Calculated properties

| Crystal | Space group | Theory | Remark | Energy of mixing from CsCl and KCl in the Pm-3m structure [meV/atom] |
|---|---|---|---|---|
| Cs3KCl4 | Im-3m | PBE | doubtful: the cell and its end members may not have kept one structure | 20.19 |